ZrO2:Al (Pca2₁, 6.25% cation-site substitution, 1.56% of O sites vacant for charge balance), ε_xx = ε_yy = +2% referred to the polar phase's (111) plane, this phase's own lowest-energy orientation, one SQS realization, Zr30Al2O63 | LDA (remark: not checked against measurements; the polar phase is strongly distorted; the best-oriented polar phase is strongly distorted) | ΔE relative to the polar Pca2_1 film: 0.0 meV per formula unit